Calculated properties

At the PBEsol level, Sc$_{3}$AlO [P6$_{3}$/mmc] shows a bulk modulus of 95 GPa.
According to PBEsol, SrIn$_{2}$H$_{2}$ [P$\bar{3}$m1] has a bulk modulus of 40 GPa.
According to HISS, MgCd$_{2}$Zn$_{2}$O$_{5}$ [R3m] has a bulk modulus of 129 GPa.
According to MACE-MPA-0 (machine-learned potential), Hf$_{2}$Nb$_{2}$N$_{3}$ [I4/mmm] has a bulk modulus of 257 GPa.
At the PBEsol level, Ti$_{4}$Si$_{3}$GeTe$_{4}$ [I$\bar{4}$2m] shows a bulk modulus of 78 GPa.
At the PBEsol level, Rb3Ag3Sb2 [R-3m] shows a bulk modulus of 20 GPa.
At the PET-OMat-S (machine-learned potential) level, BaPtTeO$_{6}$ [P312] shows a bulk modulus of 92 GPa.
At the PET-OMat-S+D3(BJ) (machine-learned potential) level, KNa$_{2}$TlBr$_{3}$Cl [Pm] shows a bulk modulus of 20 GPa.
According to PET-OMAD-S (machine-learned potential), La2TaVO8 [I-4m2] has a bulk modulus of 117 GPa.
According to PBEsol, Co2SnGe2 [P-3m1] has a bulk modulus of 137 GPa.
At the PBEsol level, Ga$_{5}$AlP$_{3}$Sb$_{3}$ [P3m1] shows a bulk modulus of 64 GPa.
According to PET-MAD-S 1.6+D3(BJ) (machine-learned potential), K$_{2}$CdThTe$_{2}$S$_{2}$ [P2/m] has a bulk modulus of 34 GPa.
According to SevenNet-0 (machine-learned potential), CsLaTl$_{2}$I$_{6}$ [R3] has a bulk modulus of 9 GPa.
According to PET-OMAD-S (machine-learned potential), Ag$_{2}$HgGeSSe$_{3}$ [Cm] has a bulk modulus of 53 GPa.
According to PBEsol, Ta5Mo [Cmmm] has a bulk modulus of 217 GPa.
According to SevenNet-l3i5 (machine-learned potential), TiTaMo$_{2}$ [Pmmm] has a bulk modulus of 192 GPa.
At the PBEsol level, Cu$_{2}$InAlTeSe$_{3}$ [P1] shows a bulk modulus of 64 GPa.
At the PBEsol level, Mo3B4 [Immm] shows a bulk modulus of 326 GPa.
According to r2SCAN, rock salt SnP has a bulk modulus of 81 GPa.
At the MACE-MPA-0+D3(BJ) (machine-learned potential) level, Cd$_{3}$Mg$_{2}$Se$_{2}$Te$_{3}$ [R3m] shows a bulk modulus of 42 GPa.
At the PBEsol level, TiAuIn [F$\bar{4}$3m] shows a bulk modulus of 119 GPa.
According to PBEsol, WMoSi$_{2}$C$_{4}$ [P3m1] has a bulk modulus of 237 GPa.
At the PBEsol level, In2GaSb3 [Imm2] shows a bulk modulus of 45 GPa.
According to PBEsol, Hf$_{3}$Si$_{3}$N$_{8}$ [R$\bar{3}$m] has a bulk modulus of 240 GPa.